Simulation summary

Calculations on breakdown of Ru(C2H5)(CO) already adsorbed on ruthenium (10-11) into Ru(CO)* and C2H5* with rev-vdW-DF2 yield a d(Ru–C) at the transition state for the bond being cleaved of 2.96 Å, a magnitude of the imaginary vibrational wavenumber at the saddle point, slab kept rigid of 167 cm⁻¹, a Q_ads^TS (Bader, net) of -0.60 e and a ΔE_ZPE‡ for the forward reaction of -0.04 eV.